PBEsol gives Ru self-diffusion along the coincidence interface of Ru(0001) with N-terminated wurtzite AlN(000-1) (matched at 4:3 surface cells, rotated by 30°, AlN strained by 0.5% and 0.5%) (remark: the same calculation in r2SCAN missed its lab check; an idealized interface) a vacancy migration barrier along [2-1-10] (Ru vacancy) of 1.99 eV, a vacancy migration barrier along [01-10] (Ru vacancy) of 1.99 eV, a Ru SIA migration energy along [2-1-10] of 0.67 eV and a Ru SIA migration energy along [01-10] of 0.67 eV.